First-principles data

Mn6 on θ-TaN(0001) terminated by a full NH layer in place of the next N, most stable isomer not lying flat on the surface by DFT-PBEsol (remark: its magnetic state differs between methods; an idealized termination) -> shortest Mn-Mn distance in the cluster 2.25 Å, closest contact with a surface N atom 1.92 Å, Σq_Bader over the cluster atoms 1.76 e, net Hirshfeld spin moment of the cluster 1.4 μB, adhesion energy of the cluster to the support, without cluster relaxation energy (positive = attractive) 6.73 eV